## La2VNiO6 (R-3), -1% biaxial strain in the (0001) plane
r2SCAN meta-GGA results
remark: not the ground state
maximum spin magnetic moment on a single atom: 1.616 μ_B
strain energy per atom: 2.771 meV/atom
mean in-plane normal stress in the tension-positive convention: -3.500 GPa

## ordered Ca₃Mo₀.₅W₀.₅O₆ (#148), uniaxially strained by +3% along [112̄0]
r2SCAN meta-GGA results
remark: doubtful
electron effective mass m*: 4.89 m_e

## strontium oxide SrO₂ (#15), shear strain of +0.75% between the [010] and [001] directions
M06-SX results
remark: doubtful: the differences between the cells may be largely numerical noise or rounding
electron effective mass m*: 0.89 m_e

## strontium iron tantalum oxide Sr₂FeTaO₆ (#225)
WC results
maximum spin magnetic moment on a single atom: 3.772 μ_B